intermetallic Co₂PtNi₂ in R3m, #160, (11-20)-oriented surface, 6.4 Å thick / DFT (PBEsol) / E_surf: 2.43 J m⁻²
zirconium titanium silicide ZrTiSi₄ in F222, #22, (110)-oriented surface, 6.4 Å thick / DFT-LDA / DOS within ~0.2 eV of E_F: 0.543 states/eV per atom
K₂S₇Sb₄ in C2/c, #15, neutral V_S center (site 1 of 4), 26-atom cell, μ_i = μ_i(pure element) / DFT (PBEsol) / defect formation energy: 1.43 eV
ilmenite-type LiNbO3 in R-3, (0001) surface, 9.2 Å film / DFT-LDA / mean nearest-neighbour distance: 1.904 Å / slab thickness between the outermost nuclei: 7.581 Å / minimum interatomic distance: 1.876 Å
Al₄AsNP₂ in Pm, #6 / PET-OMat-S (machine-learned potential) / cell volume per atom: 18.5 A^3/atom
rubidium sodium oxide Rb₃NaO₁₂ in I-42m, #121 / DFT (PBE) / ΔH_mix relative to NaO₃ (I4/mcm) and RbO₃ (I4/mcm): 3.619 meV per atom
Ge₂SiSn in Cm, #8 / DFT (PBE) / cell volume per atom: 25.8 A^3/atom
delta-CW, Mo_W center, doped with 5.56% molybdenum / DFT (PBE) / DOS within ~0.4 eV of E_F: 0.159 states/eV per atom
indium gallium arsenide InGaAs₂ in P3m1, #156, neutral V_As center (next to 4 In), 32 atoms/cell / DFT (PBEsol) (remark: doubtful) / M_tot per cell: 0.223 Bohr magnetons / maximum spin magnetic moment on a single atom: 0.022 Bohr magnetons
AlBP₂ in P-6m2, #187 / rVV10 / cell volume per atom: 21.8 A^3/atom
CuGaSeTe in Cc, #9, (010)-oriented surface, 12.5 Å thick / DFT (PBE) / mean nearest-neighbour distance: 2.463 Å / slab thickness between the outermost nuclei: 10.97 Å / minimum interatomic distance: 2.355 Å
L21 AlRu₂Ti / SCAN (remark: doubtful) / DOS within ~0.4 eV of E_F: 0.698 states/eV per atom